First-principles data

PBE+U run on CrMnSbO₆ (space group P4₂nm) finished: E_f = -2.00 eV per atom
PBE run on W2GeSiO8 (space group Pmmm) finished: lattice parameter a = 2.783 angstrom, b = 6.642 angstrom, cell parameter along the c axis = 6.732 angstrom, theoretical density = 7.960 g/cm3, mean nearest-neighbour distance = 1.897 angstrom, minimum first-shell distance around O = 1.829 angstrom